{"formula": "ZnAl4", "sg": "R-3m", "xc": "DFT (r2SCAN)", "volume per atom [A^3/atom]": 15.6}
{"formula": "Rb2HgTe2", "sg": "Ibam", "xc": "optB86b-vdW", "volume per atom [A^3/atom]": 41.2}